When anatase-type TiO2 doped with 1 Ti-site Nd and 1 O-site F per 8 formula units (most stable configuration found, fully relaxed cell, monoclinic Cm, parent anatase axes with a ≤ b, monodomain, constant strain, T = 0 K) is calculated with PBEsol (remark: the same calculation in r2SCAN+rVV10 missed its lab check; a very soft mode makes the permittivity uncertain along one axis; functionals disagree over twofold along one direction; the cell is polar, so this may be a frozen ferroelectric's response), the average static dielectric constant is 185, the static dielectric tensor component εaa is 39.7, the static dielectric constant along b is 488 and the static k value in the c direction is 26.4.

We ran ωB97M-V//ωB97X-D3(BJ) on the formation of BBr2 and HBr from BBr3 and a free H atom via gas-phase abstraction (remark: this method missed its lab check on activation energies) and found that its activation enthalpy at 298 K relative to the separated reactants on the doublet surface is 74.3 kJ/mol.

When the reaction C-H* + RuO4 → C-(RuO4·H)* on SiO2 (amorphous, Si-CH3 surface density 4.1/nm²) (lateral cell area: 1.45 nm²) is calculated with r2SCAN+rVV10 (remark: this method missed its lab check on barriers; may include the release of crowding strain; one patch of a glass that a learned potential made; the slab may have a lower form), the saddle-point energy relative to the isolated reactants is 0.83 eV.

We ran r2SCAN on near-interface oxygen vacancy in a-Al2O3/a-In3GaZn2O8 (5.4 Å from interface 1 in a-In3GaZn2O8, coordinated by 3 In and 1 Zn) (remark: one site in one model; one charge is only metastable; the glass itself may hold the carrier; not converged with the cell's size; a charge may be bound only by the small cell; the same calculation in HSE06 missed its lab check) and found that its thermodynamic charge-state transition energy (+1/0) measured from the valence band top of amorphous In3GaZn2O8 is 1.53 eV.

When a C atom (bonded to H and 2 C, and to Mo of the surface; one of 2 alike) of intact adsorbed Pt(MeCp)Me3 on clean Mo(110) (0.89 nm⁻² coverage) is calculated with r2SCAN+rVV10 (remark: partly dissociated, with a bond stretched by over 18%), the C–H bond length is 1.09 angstrom, the shortest C–C bond length is 1.42 angstrom, the C-C bond length (max) is 1.46 angstrom, the adsorbate–surface C–Mo bond length is 2.36 angstrom and the z coordinate relative to the highest non-hydrogen atom of the slab without adsorbate is 2.4 angstrom.

We ran r2SCAN on an N dangling bond (backed by two Si) near the interface of Si2N2O on Si(001) (4.6 Å into the amorphous Si2N2O from interface 1, total charge 0, reaction: N-H + H′2 → N-H′ + HH′) (remark: one path at one site in one model; more than one step, with one saddle converged; not checked against measurements) and found that its forward energy barrier is 1.61 eV and its reverse activation energy is 1.61 eV.

We ran r2SCAN + Boltzmann transport with a constant mean free path on CaHgSn [No. 186] (structure optimized with r2SCAN) (remark: this method missed its lab check; a component's sign depends on the scattering that is assumed; so anisotropic that a polycrystal's value can lie far from the mean) and found that its ordinary RH (B ∥ a, B → 0, 295 K) is -62.9 ×10⁻¹⁰ m³/C, its initial slope dρ_H/dB of the ordinary Hall resistivity at 295 K for B ∥ c (negative if electron-like) is -58.7 ×10⁻¹⁰ m³/C and its orientationally averaged weak-field ordinary Hall coefficient at 295 K is -61.5 ×10⁻¹⁰ m³/C.

We ran DD-RSH-CAM on interstitial Ru in 2H-MoSe2 [P63/mmc] and found that its d_min(Ru–Se), q = +1 is 2.36 angstrom, its d_min(Ru–Se), q = 0 is 2.33 angstrom, its d_min(Ru–Se), q = -1 is 2.31 angstrom and its d_min(Ru–Se), q = -2 is 2.30 angstrom.

When a single Cu adatom on Ir(111) with a quarter monolayer of Cl is calculated with PBEsol (remark: it has partly or wholly broken a bond of the surface; the added element's arrangement is assumed), the d_min(adatom–Cl) at the saddle point of the lowest-energy hopping path is 2.11 angstrom, the height above the topmost atom of the clean surface at the saddle point of the lowest-barrier hop is 0.06 angstrom, the q_Bader at the saddle point of the easiest hop is 0.42 e and the abs(μ_spin) on the adatom (Hirshfeld, easiest-hop saddle) is 0.00 μ_B.

When La incorporated on the Dy sublattice in Dy2O3 (dysprosium(III) oxide) [No. 206] (Wyckoff 8a site with 6 O neighbours, mean distance 2.28 Å, chemical potentials set to the elemental phases) is calculated with HSE06 (remark: a hybrid suits this metal reservoir poorly; the guest's 4f shell is frozen; not checked against measurements), the formation energy for EF in the middle of the band gap is 0.59 eV, the defect charge state q (EF at midgap) is 0.00 e, the E_f(q = 0, EF = E_VBM) is 0.59 eV and the E_f(q = -1, EF = E_VBM) is 5.93 eV.

We ran PBE0-D3(BJ) on gaseous Ga(NEtMe)3 and found that its molecular dipole moment is 0.27 D, its HOMO eigenvalue is -5.69 eV, its calculated HOMO–LUMO gap is 5.46 eV, its zero-point energy (ZPE) is 869.7 kJ/mol, its absolute entropy at 298 K (standard state) is 589 J/(mol K) and its harmonic frequency of the strongest IR band is 2959 cm⁻¹.

We ran PBEsol on the band of the O-H stretch of OH bonded to two Hf (one mode per cell) at the reacting site after the step OH* + CF3COOH → O2CCF3* + H2O on hydroxylated m-HfO2(-111) (2.3 terminal OH and 2.3 μ-OH per nm²) (lateral cell size 1.3 nm²) (remark: not checked against measurements; the product may have lower forms) and found that its IIR per cell (E ⊥ surface) is 21 km/mol.

We ran PBE0-D3(BJ)//ωB97X-D3(BJ) on the gas-phase dissociative ionization e⁻ + CuCp(C2Me2) → CuCp + MeC≡CMe⁺ + 2 e⁻ (C2Me2: 2-butyne) (remark: not checked against measurements) and found that its thermochemical threshold at 0 K is 10.87 eV.

We ran r2SCAN on gallium segregated at the Cu(111)∥Ru(0001) coincidence interface (one solute atom per 0.72 nm², with Ru strained -2.7% and -2.7% to fit a 13:12 surface-cell match at 16.1° rotation) (remark: not checked against measurements; an idealized interface, with no sites tried inside the Ru; the conductor would break within itself first) and found that its segregation energy E_seg^surf for the Ru free surface exposed by fracture, measured from a substitutional bulk Cu site (< 0 if bound) is -0.18 eV.

We ran LC-ωPBE-D3(BJ)/SMD//B3LYP-D4 on the aqueous cleavage of the In-O bond of In(OH)2(H2O)-OIn(OH)2(H2O) (a cluster model of In2O3) by HCl (3 further explicit waters, etchant at 1 mol/L, its parts already together, a path on which the metal first binds the new group) (remark: this method missed its lab check; the metal has fewer neighbors than in many solids, so may react far more easily than its film; the metal may hold too few waters; ωB97M-V's barriers on metals are below measured ones; forms with a further bridge, which can be much lower, were left out) and found that its ΔG‡ at 25 °C (maximum rise in G from the reactants or any prior minimum) is 31.2 kJ/mol and its lg(k/s⁻¹) per bond from Eyring theory at 25 °C and c(preassociated etchant) = 1 mol/L is 7.3.

When an unsupported (101) nanosheet comprising 6 cationic layers of t-HfO2 (P42/nmc) (hkl for a 3.6 × 3.6 × 5.2 Å cell, adsorbate-free, 2 Hf → Dy substitution + 1 O vacancy per 45 Å² cell, Dy in cation layer 1 from the surface) is calculated with one-shot HSE06 on r2SCAN+rVV10 orbitals and geometries (remark: not checked against measurements; the doped film is only metastable; the k-mesh can miss a band edge; 4f levels left out), the E_vac − E_VBM at the surface closest to the dopants is 7.71 eV, the ionisation energy of the far face is 7.79 eV, the electron affinity (EA) at the face closest to the dopants is 2.02 eV, the electron affinity of the far surface is 2.11 eV and the calculated E_gap (counting any surface states) is 5.68 eV.

When a Ti vacancy in a stack of orthorhombic Hf0.5Zr0.5O2 between TiN(111) electrodes (6.3×10¹³ cm⁻² in the electrode's outermost atomic plane at interface 1, on a site with bonds to 3 N, 1 O and 1 Zr) is calculated with HSE06 (remark: one site in one model; the defect moves or rebonds away from this site; includes another atom's leaving its site; includes a wider rearrangement of the stack; run without spin; a hybrid's energy for a metal is a doubtful reference; not checked against measurements), the formation energy at the electrode's Fermi level (against hcp Ti) is 0.87 eV.

When gaseous TaCl(OH) (name: chloro(hydroxo)tantalum) is calculated with r2SCAN-D4//ωB97X-D3(BJ) (remark: the doublet is spin-contaminated, so the true gap may differ much; a ground state's spin is unsure), the doublet-state electronic energy with respect to the quartet state is 0.09 eV.

When the gas-phase reaction cyclo[CH(SiI3)CHCHCHCH] → Cp + SiI3 is calculated with a collision-limit estimate on r2SCAN-D4//PBE0-D3(BJ) with Lindemann falloff (remark: not checked against measurements), the upper-limit log10 k (k in s⁻¹) at 300 °C with 100 Pa of N2 as bath gas is -2.4.

We ran optB88-vdW on rev-vdW-DF2 geometries on an ordered monolayer of the carboxylic acid C3H6O2 (R-COOH → RCOO* + ½ H2, R = ethyl) on clean Cu(100) (5.26 molecules/nm², 2 per cell) (remark: not checked against measurements) and found that its SAM formation energy per molecule vs the unfunctionalized surface and gas-phase precursor (negative if exothermic) is -1.25 eV.

When interstitial C near the interface of SiO2 on the polar faces of 4H-SiC (6.8 Å into the 4H-SiC from interface 1, the Si face, (0001), of 4H-SiC against SiO2, bonded to 1 C + 2 Si at charge +2, bonded to 1 C + 3 Si at charge -2) is calculated with HSE06 (remark: one site in one model; this method missed its lab check), the isotropic C-13 HFC of the atom with the most spin, q = 0 is 20.4 MHz.

When wurtzite GaN with Zn on 8.33% of the cation sites and Si on 8.33% of the cation sites (stress-free, one quasi-random Ga40Zn4Si4N48 cell, uniform polarization reversal through the layered hexagonal structure) is calculated with HSE06 on r2SCAN+rVV10 geometries (remark: not checked against measurements), the polarisation switching barrier is 462.9 meV per formula unit.

When pseudomorphic Fe/Ti(0001) is calculated with RPBE (remark: the same calculation in r2SCAN+rVV10 missed its lab check on wetting; the slab's magnetism may be an artefact), the energy change per atom on transferring metal from its unstrained bulk to monolayer 1 (negative when it wets) is 0.22 eV, the energy change per atom on transferring metal from its unstrained bulk to monolayer 2 is 0.31 eV, the energy change per atom on transferring metal from its unstrained bulk to monolayer 3 is 0.40 eV, the Δγ = (EML/sub − E_sub − N E_bulk)/A is 0.47 J m-2, the energy released per atom on forming the first monolayer from free gas-phase atoms (positive if exothermic) is 4.05 eV and the energy per atom to bury the first monolayer beneath the top substrate layer is -0.12 eV.

When germanium atoms randomly occupying silicon lattice sites in TiSi2 (titanium disilicide) [No. 70] (concentration 4% on the silicon sublattice, 2.9 per 100 sites overall) is calculated with PBEsol, the Fermi-level DOS per atom is 0.38 states/(eV atom).